First-principles data

With scalar-relativistic r2SCAN, we obtain for the selenium–antimony neutral-atom pair in isolation (lowest electronic state found, head-on collision, vs. center-of-mass energy) (remark: not checked against measurements) an internuclear separation at closest approach for E = 1 eV of 1.874 Å, an internuclear separation at closest approach for E = 3 eV of 1.806 Å, an internuclear separation at closest approach for E = 10 eV of 1.654 Å, an internuclear separation at closest approach for E = 30 eV of 1.442 Å, an internuclear separation at closest approach for E = 100 eV of 1.159 Å and an internuclear separation at closest approach for E = 300 eV of 0.913 Å.

With scalar-relativistic CCSD(T), we obtain for the vanadium–palladium neutral-atom pair in isolation (lowest electronic state found, head-on collision, vs. center-of-mass energy) (remark: not checked against measurements) an internuclear separation at closest approach for E = 10 eV of 1.453 Å, an internuclear separation at closest approach for E = 30 eV of 1.262 Å, an internuclear separation at closest approach for E = 100 eV of 1.026 Å, an internuclear separation at closest approach for E = 300 eV of 0.808 Å, an internuclear separation at closest approach for E = 1000 eV of 0.598 Å and an internuclear separation at closest approach for E = 3000 eV of 0.4143 Å.

Calculations on the carbon–hafnium neutral-atom pair in isolation (lowest electronic state found, head-on collision, vs. center-of-mass energy) with scalar-relativistic ωB97M-V (remark: not checked against measurements) yield an internuclear separation at closest approach for E = 300 eV of 0.635 Å, an internuclear separation at closest approach for E = 1000 eV of 0.4352 Å and an internuclear separation at closest approach for E = 3000 eV of 0.2889 Å.

With scalar-relativistic MP2, we obtain for the boron–bismuth neutral-atom pair in isolation (lowest electronic state found, head-on collision, vs. center-of-mass energy) (remark: not checked against measurements) an internuclear separation at closest approach for E = 300 eV of 0.657 Å and an internuclear separation at closest approach for E = 1000 eV of 0.4425 Å.